Simulation summary

[ωB97M-V//ωB97X-D3(BJ)] dissociative electron attachment to gas-phase In(allyl) yielding allyl⁻ and In (remark: not checked against measurements; a structure keeps a stray imaginary mode): thermochemical threshold at 0 K = 1.39 eV
[r2SCAN-D4//ωB97X-D3(BJ)] dissociative electron attachment to gas-phase TeCl(SH) producing TeCl⁻ and SH (remark: not checked against measurements): thermochemical threshold at 0 K = -0.01 eV
[PBE0-D3(BJ)//ωB97X-D3(BJ)] the gas-phase dissociative ionization e⁻ + SnMe2(OH)2 → SnMe2(OH) + OH⁺ + 2 e⁻ (remark: not checked against measurements): thermochemical threshold at 0 K = 16.86 eV
[r2SCAN-D4//ωB97X-D3(BJ)] the gas-phase dissociative electron attachment e⁻ + AlCl2(NEt2) → AlCl(NEt2) + Cl⁻ (remark: not checked against measurements): thermochemical threshold at 0 K = 1.42 eV
[CCSD(T)//ωB97X-D3(BJ)] gas-phase dissociative electron attachment e⁻ + Mg(OMe)2 → Mg(OMe)⁻ + OCH3 (remark: not checked against measurements): thermochemical threshold at 0 K = 2.95 eV
[r2SCAN-D4//ωB97X-D3(BJ)] gas-phase reaction e + CuCl(NH3) → Cu(NH3) + Cl⁺ + 2e (remark: not checked against measurements): thermochemical threshold at 0 K = 18.04 eV
[B2GP-PLYP-D3(BJ)//ωB97X-D3(BJ)] gas-phase dissociative electron attachment e⁻ + SnMe3(NSi2H6) → SnMe2(NSi2H6) + CH3⁻ (remark: not checked against measurements): thermochemical threshold at 0 K = 2.96 eV
[ωB97M-V//ωB97X-D3(BJ)] gas-phase dissociative ionization e⁻ + BMe(NH2)2 → BMe(NH2)⁺ + NH2 + 2 e⁻ (remark: not checked against measurements): thermochemical threshold at 0 K = 11.44 eV
[ωB97M-V//ωB97X-D3(BJ)] the gas-phase ion-pair formation e⁻ + IrH2F2 → IrH2F⁺ + F⁻ + e⁻ (remark: not checked against measurements): thermochemical threshold at 0 K = 10.28 eV
[PBE0-D3(BJ)//ωB97X-D3(BJ)] gas-phase dissociative ionization e⁻ + Mo(PhEt)(CO)3 → Mo(PhEt)(CO)2⁺ + CO + 2 e⁻, PhEt: ethylbenzene (remark: not checked against measurements): thermochemical threshold at 0 K = 9.08 eV
[PBE0-D3(BJ)//ωB97X-D3(BJ)] dissociative electron ionisation of an isolated BHF2 molecule into BHF⁺, atomic fluorine and 2 outgoing electrons (remark: not checked against measurements): thermochemical threshold at 0 K = 15.33 eV
[B2GP-PLYP-D3(BJ)//ωB97X-D3(BJ)] the gas-phase ion-pair formation e⁻ + NbCl4(NHMe) → NbCl4⁻ + NHMe⁺ (rearranged) + e⁻ (remark: not checked against measurements): thermochemical threshold at 0 K = 6.26 eV